DFT results

Formula; Symmetry; Functional; Result
Pd₈Sn₂Te; #139; r²SCAN; "interband part of Im ε(ω) at a photon energy of 3 eV 8.6; interband part of Im ε(ω) at a photon energy of 5 eV 6.3"
CrNbO₄; #60; r²SCAN+U; "Cr magnetic moment 2.44 μB; Nb magnetic moment 0.03 μB"
AgGaSnTe₄; #82; r²SCAN+rVV10; "avg. Bader vol. (Ag) 25.0 Å³; avg. Bader vol. (Ga) 18.4 Å³; avg. Bader vol. (Sn) 26.1 Å³; avg. Bader vol. (Te) 40.1 Å³"
Zr₅FeBi₂; #55; r²SCAN; DOS at the Fermi level (SOC included) 0.60 per eV per atom
Co₂Fe₃P₆TeO₂₄; #1; r²SCAN+U; "slope of E_g versus pressure 37.9 meV/GPa; calculated volume deformation potential of the band gap a_V -4.33 eV; relative change in magnetic moment per unit volumetric strain, (dM/M)/(dV/V) -0.01; bulk modulus 114 GPa"
MgCo₂Mn₄O₁₂; #5; r²SCAN+U+rVV10 shifted to the HSE06 gap; "E_onset (direct absorption, α = 1/μm) 3.48 eV; calculated optical absorption onset relative to E_g 0.24 eV; E_onset (direct absorption, α = 10/μm) 3.87 eV; direct contribution to the absorption coefficient at 589 nm 0.00 per μm; theoretical maximum power conversion efficiency of a 0.5 μm thick solar cell from direct absorption 1.3 %"
Sr₆Si₂O; #14; r²SCAN; "slope of E_g versus pressure 62.4 meV/GPa; calculated volume deformation potential of the band gap a_V -1.75 eV; calculated direct-gap volume deformation potential a_V -1.34 eV; bulk modulus 28.1 GPa"
ScHfCo; C2/m; r²SCAN; calculated electronic band gap 0.00 eV